DFT results

Task: estimate the r²SCAN+rVV10 result for a Cl atom (in Cl2MoO; bonded to Mo; accepting an H bond from O; one of 2 alike) of the adsorbed product of the step O-H* + O-MoOCl3* → (O)2MoOCl2* + HCl (earlier: MoOCl4 binds at O-H and loses Cl as HCl) on amorphous SiO$_{2}$ surface at a coverage of 4.1 OH per nm² (adsorbate coverage of 0.69 per nm²) (remark: one small patch, and a learned potential made the glass; the surface is metastable, as it has a lower form; the product may have lower forms).
Answer: d(Cl–Mo) 2.37 Å, d(H···A) of the H-bond accepted from O 2.32 Å and height above the topmost non-hydrogen atom of the adsorbate-free surface -0.9 Å